formula; space group; lab value; theory; result
Cu2AuTaTe4; P-42m; -; r²SCAN+D3; magnetic moment 0.00 μB per atom
Na₂Sn(OH)₆ (sodium stannate trihydrate); R3̄; -; r²SCAN+rVV10; volume 9.2 Å³ per atom
La2Be2I; P63/mmc; -; GGA-PBE; magnetic moment 0.00 μB per atom
TiKCl₃; Pnma; -; r²SCAN+rVV10; "density 2.59 g/cm³; energy above competing phases -4 meV/atom; cohesive energy 4.01 eV/atom"
cubic lithium sulfide; -; density 1.66 g/cm³ (given as specific gravity); GGA-PBEsol; density 1.69 g/cm³
MnBeZn₂Te₄; I4̄2m; -; r²SCAN+rVV10; formation energy -0.50 eV per atom
lucabindiite (KAs₄O₆Cl); -; -; r²SCAN+rVV10; computed band gap 3.92 eV
CaSiBH; P3m1; -; GGA-PBE; formation energy -0.31 eV per atom
Al₃TlTe₅; P2₁; -; r²SCAN+rVV10; volume 33.3 Å³ per atom
LiVRe2O6; R3; -; r²SCAN+U; computed band gap 0.73 eV
Ag₂KAsSe₄; I4̄2m; -; HSE; computed least direct gap 1.02 eV
Zr₃Hf₂CSb₃; P6₃/mcm; -; r²SCAN; formation energy -0.79 eV per atom